Simulation summary

BaAs$_{3}$ (C2/m), uniaxially strained by -2% along [001]
functional: PBEsol
density of states within about 0.2 eV of the Fermi level: 0.107 states/eV per atom
energy relative to the unstrained cell: 1.836 meV/atom
uniaxial stress, positive in tension: -1.104 GPa

fcc Cu
functional: r2SCAN
density of states within about 0.2 eV of the Fermi level: 0.283 states/eV per atom
mean Fermi velocity: 11.51 10⁵ m/s
shear modulus (Hill average): 56.96 GPa
Young's modulus (Hill average): 152.8 GPa
elastic constant C11: 198.1 GPa
elastic constant C12: 141.9 GPa
experiment: shear modulus = 45 GPa (291 K), Young's modulus = 130 GPa (fcc), C11 = 168.3 GPa (fcc), C12 = 122.1 GPa (fcc)

SnHgCu$_{2}$STe$_{3}$ (Cm), uniaxially strained by +1% along [010]
functional: PBEsol
density of states within about 0.2 eV of the Fermi level: 0.081 states/eV per atom
energy relative to the unstrained cell: 0.437 meV/atom
uniaxial stress, positive in tension: 0.587 GPa

ordered Ta$_{3}$Al$_{0.5}$Ga$_{0.5}$ (Amm2)
functional: BEEF-vdW
density of states within about 0.2 eV of the Fermi level: 0.486 states/eV per atom

FeAs (P6$_{3}$/mmc)
functional: LDA (VWN)
remark: not the ground state
density of states within about 0.2 eV of the Fermi level: 0.936 states/eV per atom
mean Fermi velocity: 3.220 10⁵ m/s
spin polarisation near the Fermi level: -31.40 %
largest spin moment on one atom: 0.785 μB
experiment: FeAs (MnP type, Pnma): ordered moment = 0.51 μB (for Fe, double helix)

Ni$_{3}$Ca$_{2}$As (R-3m)
functional: TM
density of states within about 0.2 eV of the Fermi level: 0.565 states/eV per atom

AgNiTi$_{4}$ (P4/mmm), under biaxial strain of +2% in the (110) plane, other dimensions fixed
functional: r2SCAN+rVV10
density of states within about 0.2 eV of the Fermi level: 0.700 states/eV per atom
energy relative to the unstrained cell: 11.17 meV/atom
mean in-plane stress, positive in tension: 5.367 GPa

HfFeAuSi2 (I-4m2)
functional: HSE06
density of states within about 0.2 eV of the Fermi level: 0.308 states/eV per atom

AlZnY (P6$_{3}$/mmc), -2.4% equibiaxial strain in (0001)
functional: vdW-DF-cx
remark: doubtful: the average over energy may be far from the value at the Fermi level itself, and can even change the other way
density of states within about 0.2 eV of the Fermi level: 0.574 states/eV per atom

FeNbF6 (Fm-3m), at 3 GPa
functional: rVV10
density of states within about 0.2 eV of the Fermi level: 0.620 states/eV per atom
spin polarisation near the Fermi level: -100 %
largest spin moment on one atom: 3.465 μB

IrCuMo$_{4}$WTa (Pmm2), under biaxial strain of +3% in the (010) plane, other dimensions fixed
functional: HISS
remark: doubtful: the average over energy may be far from the value at the Fermi level itself, and can even change the other way
density of states within about 0.2 eV of the Fermi level: 0.627 states/eV per atom

In$_{3}$AgAu$_{3}$Sb$_{2}$ (I-4m2)
functional: r2SCAN
density of states within about 0.2 eV of the Fermi level: 0.269 states/eV per atom

Bi$_{8}$AuAg (C222), at the lattice parameters of AgAuSn$_{8}$
functional: LDA
remark: doubtful
density of states within about 0.2 eV of the Fermi level: 0.458 states/eV per atom

AuMo$_{4}$GeC$_{2}$ (P-6m2), uniaxially strained by -0.8% along [11-20]
functional: HSE06
density of states within about 0.2 eV of the Fermi level: 0.395 states/eV per atom
energy relative to the unstrained cell: 0.706 meV/atom
uniaxial stress, positive in tension: -2.211 GPa

Ni$_{3}$CoSi$_{4}$ (R3), under biaxial strain of +3% in the (11-20) plane, other dimensions fixed
functional: PBEsol
density of states within about 0.2 eV of the Fermi level: 0.347 states/eV per atom
energy relative to the unstrained cell: 27.28 meV/atom
mean in-plane stress, positive in tension: 12.23 GPa

AlScSi$_{2}$ (P-3m1), at the lattice parameters of YAlSi$_{2}$
functional: r2SCAN+SOC
density of states within about 0.2 eV of the Fermi level: 0.282 states/eV per atom

MoWSi$_{3}$C$_{5}$ (R3m)
functional: HSE06
density of states within about 0.2 eV of the Fermi level: 0.233 states/eV per atom

Ba2MgAg3Sn4 (P-4m2)
functional: r2SCAN
density of states within about 0.2 eV of the Fermi level: 0.430 states/eV per atom

Ta9Ir (C2/m), -2% uniaxial strain along [010]
functional: PBEsol
density of states within about 0.2 eV of the Fermi level: 0.917 states/eV per atom
energy relative to the unstrained cell: 4.103 meV/atom
uniaxial stress, positive in tension: -3.467 GPa

NiCo$_{7}$Cu$_{2}$ (P3m1), pressurized to 20 GPa
functional: EV93
density of states within about 0.2 eV of the Fermi level: 0.717 states/eV per atom
spin polarisation near the Fermi level: -59.87 %
largest spin moment on one atom: 1.619 μB

CuAsSe$_{4}$ (I-4)
functional: PBEsol
density of states within about 0.2 eV of the Fermi level: 0.706 states/eV per atom
energy relative to the C2/m structure: 180.4 meV/atom

RuMo$_{4}$Ti$_{5}$ (P4/mmm)
functional: HSE06
density of states within about 0.2 eV of the Fermi level: 1.110 states/eV per atom

Ni$_{2}$PtCo$_{6}$ (P-3m1)
functional: HISS
remark: doubtful: the run may have ended in a false, metastable or unconverged electronic or spin state
density of states within about 0.2 eV of the Fermi level: 0.285 states/eV per atom
spin polarisation near the Fermi level: -22.33 %
largest spin moment on one atom: 2.391 μB

Ga$_{5}$Cu$_{3}$Ru (I-4m2)
functional: optB88-vdW
density of states within about 0.2 eV of the Fermi level: 0.440 states/eV per atom

Pu4SeS3 (Pm-3m), +1.6% biaxial strain in the (001) plane
functional: HSE06
density of states within about 0.2 eV of the Fermi level: 0.358 states/eV per atom
spin polarisation near the Fermi level: 58.60 %
largest spin moment on one atom: 5.141 μB

NbCa$_{2}$O$_{4}$ (I4/mmm)
functional: WC
density of states within about 0.2 eV of the Fermi level: 0.393 states/eV per atom

AlCo$_{2}$Si$_{2}$ (P-3m1), applied [1-100]–[11-20] shear of +1.12%
functional: r2SCAN
density of states within about 0.2 eV of the Fermi level: 0.284 states/eV per atom
energy relative to the unstrained cell: 0.582 meV/atom
shear stress: 1.386 GPa

Cu$_{6}$Ni (R-3m)
functional: LDA
density of states within about 0.2 eV of the Fermi level: 0.373 states/eV per atom

In$_{3}$Se$_{4}$ (R-3m), -3.6% [1-100] uniaxial strain, lateral dimensions fixed
functional: HSE06+D3(BJ)
density of states within about 0.2 eV of the Fermi level: 0.146 states/eV per atom
energy relative to the unstrained cell: 10.51 meV/atom
uniaxial stress, positive in tension: -4.135 GPa

Rh$_{5}$Hf (Cmmm), +1% equibiaxial strain in (001)
functional: HSE06
density of states within about 0.2 eV of the Fermi level: 0.713 states/eV per atom
energy relative to the unstrained cell: 3.577 meV/atom
mean in-plane stress, positive in tension: 3.834 GPa

B2 IrTi, pressurized to 8 GPa
functional: PBEsol
density of states within about 0.2 eV of the Fermi level: 1.651 states/eV per atom

NbHfF$_{6}$ (Fm-3m)
functional: r2SCAN
remark: doubtful: a missing or small moment may come from starting with too little spin, or none
density of states within about 0.2 eV of the Fermi level: 1.345 states/eV per atom
elastic constant C11: 240.9 GPa
elastic constant C12: 22.01 GPa
elastic constant C44: -3.03 GPa